NiB (space group Cmcm), +4.5% shear strain between [100] and [010]
functional: LDA
density of states within about 0.2 eV of the Fermi level: 0.280 states/eV per atom
mean Fermi velocity: 4.650 10⁵ m/s
energy relative to the unstrained cell: 7.059 meV/atom
shear stress: 6.574 GPa

platinum monoboride (PtB) (space group P4/nmm, tetragonal)
functional: AM05
density of states within about 0.2 eV of the Fermi level: 0.382 states/eV per atom

Pd2Ag2Al (space group I4/mmm)
functional: optB88-vdW
density of states within about 0.2 eV of the Fermi level: 0.275 states/eV per atom

CoNiS2 (space group R-3m, rhombohedral)
functional: GGA-PBEsol
density of states within about 0.2 eV of the Fermi level: 0.795 states/eV per atom
mean Fermi velocity: 2.178 10⁵ m/s
spin polarisation near the Fermi level: -38.65 %
shear modulus (Hill average): 35.66 GPa
Young's modulus (Hill average): 97.23 GPa
elastic constant C11: 129.9 GPa

InSc (space group P4/mmm, tetragonal)
functional: HSE
density of states within about 0.2 eV of the Fermi level: 0.650 states/eV per atom

CrNbTa (space group Imma, orthorhombic)
functional: r2SCAN+rVV10
density of states within about 0.2 eV of the Fermi level: 0.488 states/eV per atom

CHfTeZr (space group P6_3mc, hexagonal)
functional: r²SCAN
density of states within about 0.2 eV of the Fermi level: 0.221 states/eV per atom

MoNi4 (space group I4/m)
functional: SCAN+rVV10
density of states within about 0.2 eV of the Fermi level: 0.945 states/eV per atom

Mg2PdSc (space group F-43m, cubic)
functional: rev-vdW-DF2
density of states within about 0.2 eV of the Fermi level: 0.784 states/eV per atom
mean Fermi velocity: 4.007 10⁵ m/s

Au2InPd (space group P4/mmm, tetragonal)
functional: SCAN
density of states within about 0.2 eV of the Fermi level: 0.410 states/eV per atom
mean Fermi velocity: 7.316 10⁵ m/s

AlCNbTi (space group P-3m1, trigonal)
functional: HSE
density of states within about 0.2 eV of the Fermi level: 0.226 states/eV per atom

Ca3GaIn2 (space group Cmmm, orthorhombic)
functional: GGA-PBEsol
density of states within about 0.2 eV of the Fermi level: 0.438 states/eV per atom
shear modulus (Hill average): 21.94 GPa
Young's modulus (Hill average): 55.54 GPa
Drude plasma energy (mean over directions): 5.995 eV
resistivity times mean free path, ρλ (mean over directions): 12.06 10⁻¹⁶ Ω m²
Poisson's ratio (Hill average): 0.266

CuInSb (space group P3m1, trigonal), in the unit cell of AuInSb
functional: HSEsol+SOC
density of states within about 0.2 eV of the Fermi level: 0.408 states/eV per atom
mean Fermi velocity: 10.18 10⁵ m/s

HfPd (space group Cmcm, orthorhombic)
functional: r2SCAN+SOC
density of states within about 0.2 eV of the Fermi level: 0.582 states/eV per atom
mean Fermi velocity: 3.483 10⁵ m/s

CaAu (space group Cmcm)
functional: HSE
density of states within about 0.2 eV of the Fermi level: 0.428 states/eV per atom
mean Fermi velocity: 6.558 10⁵ m/s

Au3Ta (space group Pmmm, orthorhombic)
functional: PBEsol+SOC
density of states within about 0.2 eV of the Fermi level: 0.566 states/eV per atom
mean Fermi velocity: 5.082 10⁵ m/s
energy relative to the P4/mmm structure: 54.19 meV/atom

V3W2 (space group Fmmm, orthorhombic), in the unit cell of Ta2V3
functional: HSE
density of states within about 0.2 eV of the Fermi level: 0.774 states/eV per atom

ZrTe (space group P-6m2), -0.75% uniaxial strain along [11-20]
functional: OFR2
density of states within about 0.2 eV of the Fermi level: 0.151 states/eV per atom
mean Fermi velocity: 2.668 10⁵ m/s
energy relative to the unstrained cell: 0.386 meV/atom
uniaxial stress, positive in tension: -0.742 GPa

L21 Fe2SnTi
functional: GGA-PBEsol
density of states within about 0.2 eV of the Fermi level: 0.263 states/eV per atom
mean Fermi velocity: 1.540 10⁵ m/s

IrPdTa6 (space group I4/mmm, tetragonal)
functional: r²SCAN
density of states within about 0.2 eV of the Fermi level: 0.817 states/eV per atom

N2NbZr (space group P4/mmm, tetragonal), applied [110]–[001] shear of +3.38%
functional: r²SCAN
density of states within about 0.2 eV of the Fermi level: 0.444 states/eV per atom
mean Fermi velocity: 8.292 10⁵ m/s
energy relative to the unstrained cell: 4.233 meV/atom
shear stress: 3.694 GPa

Ga2Ir2MgY (space group P-3m1, trigonal)
functional: BLYP
density of states within about 0.2 eV of the Fermi level: 0.298 states/eV per atom

Mg2Pt (space group I4/mcm, tetragonal), in the unit cell of Mg2Ni
functional: TPSS
density of states within about 0.2 eV of the Fermi level: 0.257 states/eV per atom

AlCoGe (space group P4/nmm, tetragonal), (110) biaxial strain, ε = +2%
functional: LDA
density of states within about 0.2 eV of the Fermi level: 0.548 states/eV per atom
spin polarisation near the Fermi level: 6.52 %
largest spin moment on one atom: 0.363 μB